Computed values

Within r2SCAN-D4/SMD//B3LYP-D4, aqueous-phase Ti–N bond scission by F⁻ in the model cluster Ti(OH)₃-NHTi(OH)₃ for the oxidised surface of titanium nitride (3 further explicit waters, etchant at 1 mol/L, a path on which the metal first binds the new group) (remark: this method missed its lab check; the change with temperature is unreliable; the metal has fewer neighbors than in many solids, so may react far more easily than its film; the metal may hold too few waters; ωB97M-V's barriers on metals are below measured ones; forms with a further bridge, which can be much lower, were left out) is found to have a log10 of the Eyring rate constant per bond (s⁻¹) at 80 °C and 1 M etchant of 10.4.